- ZnInGaO4 in R3m, Fe(In) defect, ordered model, q = +1, spin moment 4 μB, without phonon-carrier scattering, n_def = 1×10²⁰ cm⁻³: r2SCAN + T-matrix and Boltzmann transport (remark: this method missed its lab check on dopants that give free carriers; leaves out scattering by the defect's spin or reorientation; the change in the bonds probably reaches beyond the atoms calculated; the real, disordered material conducts heat much less well) mode-averaged phonon scattering rate at 0.5 THz due solely to defect-induced mass disorder 0.0041 ns⁻¹, mode-averaged phonon scattering rate at 1 THz due solely to defect-induced mass disorder 0.063 ns⁻¹, mode-averaged phonon scattering rate at 1.5 THz due solely to defect-induced mass disorder 0.33 ns⁻¹, mode-averaged phonon scattering rate at 2 THz due solely to defect-induced mass disorder 0.74 ns⁻¹, mode-averaged phonon scattering rate at 3 THz due solely to defect-induced mass disorder 12 ns⁻¹, mode-averaged phonon scattering rate at 4 THz due solely to defect-induced mass disorder 14 ns⁻¹
- zincblende GaSb, S(Sb) defect, N_defect = 1e20 cm^-3, charge state +1, free-carrier scattering omitted: r2SCAN + T-matrix and Boltzmann transport (remark: this method missed its lab check on dopants that give free carriers) mode-averaged phonon scattering rate at 0.5 THz due solely to defect-induced mass disorder 0.029 ns⁻¹, mode-averaged phonon scattering rate at 1 THz due solely to defect-induced mass disorder 0.52 ns⁻¹, mode-averaged phonon scattering rate at 1.5 THz due solely to defect-induced mass disorder 5.0 ns⁻¹, mode-averaged phonon scattering rate at 2 THz due solely to defect-induced mass disorder 24 ns⁻¹, mode-averaged phonon scattering rate at 3 THz due solely to defect-induced mass disorder 12 ns⁻¹
- α-Ga2O3, Mn(Ga) defect, 1 × 10^20 defects per cm^3, each with charge +1 and 3 unpaired electrons, no phonon scattering by free carriers: r2SCAN + T-matrix and Boltzmann transport (remark: this method missed its lab check on dopants that give free carriers; leaves out scattering by the defect's spin or reorientation) mode-averaged phonon scattering rate at 1.5 THz due solely to defect-induced mass disorder 0.011 ns⁻¹, mode-averaged phonon scattering rate at 2 THz due solely to defect-induced mass disorder 0.037 ns⁻¹, mode-averaged phonon scattering rate at 3 THz due solely to defect-induced mass disorder 0.25 ns⁻¹, mode-averaged phonon scattering rate at 4 THz due solely to defect-induced mass disorder 1.6 ns⁻¹, mode-averaged phonon scattering rate at 6 THz due solely to defect-induced mass disorder 4.8 ns⁻¹, mode-averaged phonon scattering rate at 8 THz due solely to defect-induced mass disorder 7.0 ns⁻¹